formula  case  theory  remark  Fermi-referenced Rh 3d5/2 XPS binding energy calibrated to a single measured peak [eV]  Rh 3d5/2 binding energy shift relative to the substrate peak [eV]
clean Rh(111) surface  surface Rh atom (bonded to 9 Rh, and to N of the adsorbate; 0.3 Å above the adsorbate-free surface's top heavy atom; one of 4 alike) beside reacted Ta(NMe2)5 (split into C8H24N4Ta (on Rh) and C2H6N (on Rh)), adsorption density 1.01 nm⁻²  RPBE ΔSCF on r²SCAN+rVV10 geometries  its lab check passed, but had no case like this; other products may be lower  307.07  -0.15